Simulation summary

- TeZn (F-43m): PBEsol (remark: doubtful) mean clamped-ion dielectric constant 9.054; vs measured: electronic permittivity 7.28 (sphalerite)
- ordered In0.5Al0.5N (P3m1), -0.75% uniaxial strain along [0001]: PBEsol (remark: doubtful) mean clamped-ion dielectric constant 6.328
- defect chalcopyrite CdIn2Te4, on the lattice of CdGa2Te4: PBE (remark: doubtful) mean clamped-ion dielectric constant 10.84, n∞ (orientational average) 3.292
- YGaN2 (P3m1), +1.2% biaxial strain in the (0001) plane: r2SCAN (remark: doubtful) mean clamped-ion dielectric constant 6.676